Computed values

Q: What does r2SCAN+rVV10 give for the reaction Co(dmae)2* → Co vacancy + Co(dmae)2(g) (dmae = 2-dimethylaminoethoxide) at a top Co atom (originally bonded to 5 Cl) on CoCl2(10-14) (1.49 nm² cell) (remark: not checked against measurements)?
A: The desorption energy of the etch product is 3.34 eV.